Simulation summary

GGA-PBEsol gives Mo diffusion in bulk fcc Ir (remark: the same calculation in r2SCAN missed its lab check) an activation energy for diffusion (including any defect formation energy) of 4.96 eV.